Simulation summary

Formula, Space group, System, Functional, Remark, Substitution energy [eV]
triclinic CdTe4Zn3, "P1, triclinic", "aluminum substitutional on cadmium (Al_Cd), substituted fraction x = 1/4", DFT-r2SCAN, doubtful, 1.1
rutile GeO2, -, "ruthenium substitutional on germanium (Ru_Ge), substituted fraction x = 1/8", DFT (LDA), doubtful: it includes the strain energy of another functional's geometry, 2.5
orthorhombic InMgSc2, "Cmcm, orthorhombic", "lead substitutional on indium (Pb_In), substituted fraction x = 1/12", DFT-r2SCAN, -, 0.1
cubic Au7Zn, "Fm-3m, cubic", "lithium substitutional on zinc (Li_Zn), substituted fraction x = 1/4", WC, doubtful: it includes the strain energy of another functional's geometry, -0.7